Computed values

crystal, space group, theory, VB1–VB2 splitting [eV]
Cs2SiCl5F, I4mm, r2SCAN+rVV10, 0.15